formula, space group, case, theory, remark, E_surf [J m-2]
(10-11)-oriented Ca3Sn surface, P63/mmc, 8.2 Å film, DFT-HSE06, doubtful: it includes the strain energy of another functional's geometry, 0.8